Calculated properties

[PBE0-D3(BJ)/SMD//B3LYP-D4] aqueous Si-N acid hydrolysis of SiF3-N(SiH3)2 (SiN cluster model) with H3O⁺, 6 further explicit waters, etchant at 1 mol/L, associative path (remark: this method missed its lab check; the change with temperature is unreliable; probably too high, as the hydronium must stay beside the bond; ωB97M-V's Si-N barriers are far below those from measured etch rates): log10 of the Eyring rate per bond in s⁻¹ (80 °C, 1 mol/L of etchant) = 5.0, log10 of the Eyring rate per bond in s⁻¹ (160 °C, 1 mol/L of etchant) = 4.7
[PBE0-D3(BJ)/SMD//B3LYP-D4] the aqueous oxidation of the Si-Si bond of SiH3-SiH3 (a cluster model of silicon) by H2O2 with H3O⁺, 3 further explicit waters, etchant at 1 mol/L, its parts already together, one-step oxidation (remark: this method missed its lab check; another saddle is lower in this method): log10 of the Eyring rate per bond in s⁻¹ (25 °C, 1 mol/L of preassociated etchant) = -8.7
[r²SCAN-D4/SMD//B3LYP-D4] Si–O bond cleavage in Si(CH2Cl)(CH3)2-OSiH3 (silylated oxide or low-k film cluster model) by HF2⁻ in aqueous solution, 3 further explicit waters, etchant at 1 mol/L, associative path (remark: this method missed its lab check; the change with temperature is unreliable): log10 of the Eyring rate per bond in s⁻¹ (80 °C, 1 mol/L of etchant) = 0.6
[ωB97M-V/C-PCM//B3LYP-D4] edge-site SiF2-Si bond of a Si10 cluster model of H-terminated Si(100), oxidized in water by a H2O2 + HF mixture, 3 further explicit waters, etchant at 1 mol/L, its parts already together, multistep oxidation (remark: this method missed its lab check; the change with temperature is unreliable): log10 of the Eyring rate per bond in s⁻¹ (80 °C, 1 mol/L of preassociated etchant) = 0.5
[ωB97M-V/C-PCM//B3LYP-D4] the aqueous cleavage of the Mo-O bond of MoO2(OH)-OMoO2OH (a cluster model of MoO3) by F⁻, 2 further explicit waters, etchant at 1 mol/L, a path on which the metal first binds the new group (remark: this method missed its lab check; the change with temperature is unreliable; the metal has fewer neighbors than in many solids, so may react far more easily than its film; the metal may hold too few waters; ωB97M-V's barriers on metals are below measured ones; forms with a further bridge, which can be much lower, were left out): log10 of the Eyring rate per bond in s⁻¹ (80 °C, 1 mol/L of etchant) = 5.2
[LC-ωPBE-D3(BJ)/SMD//B3LYP-D4] Si–N bond-breaking reaction between H3PO4 and Si(NH2)2(OH)-NHSiH3 (silicon nitride in the cluster approximation) under aqueous conditions, no further explicit waters, etchant at 1 mol/L, associative path (remark: this method missed its lab check; the change with temperature is unreliable; probably overstates the barrier, as another protonated group would leave first; ωB97M-V's Si-N barriers are far below those from measured etch rates): log10 of the Eyring rate per bond in s⁻¹ (80 °C, 1 mol/L of etchant) = 5.9, log10 of the Eyring rate per bond in s⁻¹ (160 °C, 1 mol/L of etchant) = 7.4
[DLPNO-CCSD(T)/CBS//B3LYP-D4 plus ωB97M-V/SMD solvation] splitting of the silicon model compound SiH(SiH3)2-SiH3 at the Si-Si bond by the HF2⁻ anion in water, 1 further explicit water, etchant at 1 mol/L, associative path (remark: this method missed its lab check; the change with temperature is unreliable; rough, as its top isn't a saddle; with so few waters the barrier may be far off): log10 of the Eyring rate per bond in s⁻¹ (80 °C, 1 mol/L of etchant) = -7.0
[ωB97M-V/C-PCM//B3LYP-D4] the aqueous cleavage of the Si-Si bond of Si(SiH3)(OH)2-SiH3 (a cluster model of silicon) by HF2⁻, no further explicit waters, etchant at 1 mol/L, associative path (remark: this method missed its lab check; the change with temperature is unreliable; with so few waters the barrier may be far off): log10 of the Eyring rate per bond in s⁻¹ (80 °C, 1 mol/L of etchant) = 7.9
[r²SCAN-D4/SMD//B3LYP-D4] aqueous-phase reaction Si(OH)3-Si(SiH3)2GeH3 + F⁻ (Si–Si cleavage, SiGe cluster model), 3 further explicit waters, etchant at 1 mol/L, associative path (remark: this method missed its lab check; the change with temperature is unreliable): log10 of the Eyring rate per bond in s⁻¹ (80 °C, 1 mol/L of etchant) = 5.6
[LC-ωPBE-D3(BJ)/SMD//B3LYP-D4] reaction in which Br2 in water oxidizes the zinc–selenium bond of the ZnSe model cluster Zn(OH)(H2O)2-SeH, 3 further explicit waters, etchant at 1 mol/L, multistep oxidation (remark: this method missed its lab check; the change with temperature is unreliable; the metal has fewer neighbors than in many solids, so may react far more easily than its film; the metal may hold too few waters; ωB97M-V's barriers on metals are below measured ones): log10 of the Eyring rate per bond in s⁻¹ (80 °C, 1 mol/L of etchant) = 9.7
[r²SCAN-D4/SMD//B3LYP-D4] aqueous InF2(H2O)-NHIn(OH)2(H2O) + H3PO4 reaction (In–N cleavage, InN cluster model), 3 further explicit waters, etchant at 1 mol/L, a path on which the metal first binds the new group (remark: this method missed its lab check; the change with temperature is unreliable; the metal has fewer neighbors than in many solids, so may react far more easily than its film; the metal may hold too few waters; ωB97M-V's barriers on metals are below measured ones; forms with a further bridge, which can be much lower, were left out): log10 of the Eyring rate per bond in s⁻¹ (80 °C, 1 mol/L of etchant) = 0.5, log10 of the Eyring rate per bond in s⁻¹ (160 °C, 1 mol/L of etchant) = 2.5
[r²SCAN-D4/SMD//B3LYP-D4] rupture of the Si–N bond of Si(OH)2F-NHSiH3 (a molecular model of silicon nitride) by the HF2⁻ anion together with the NH4⁺ cation in water, 3 further explicit waters, etchant at 1 mol/L, its parts already together, associative path (remark: this method missed its lab check; the change with temperature is unreliable; ωB97M-V's Si-N barriers are far below those from measured etch rates): log10 of the Eyring rate per bond in s⁻¹ (80 °C, 1 mol/L of preassociated etchant) = 6.4